Computed values

formula, system, functional, remark, ⁶⁷Zn electric quadrupole coupling e²qQ/h [MHz], atomic spin population (Voronoi partitioning) [electrons]
ZnO, "Pt substitutional on Zn, charge +2, spin 1, about C3v symmetry, nucleus: Zn with 4 O at 1.92 to 2.07 Å, 3.04 Å from the atom with the most spin, mean of 3 alike", r2SCAN on HSE06 geometries, the ground state is unsure, 29.6, -0.001